DFT results

compound; case; functional; remark; relative energy (AbbA BcA stacking taken as zero) [meV per unit cell]
AbbA CaB-stacked parallel SnS2-on-GaS heterobilayer; stacking notation starts at the bottom, capitals mark anions, common in-plane lattice imposed on the layers; HSE06-D3(BJ) on r2SCAN+rVV10 geometries; "not checked against measurements; sensitive to the layer spacing, which this method didn't relax"; 2.72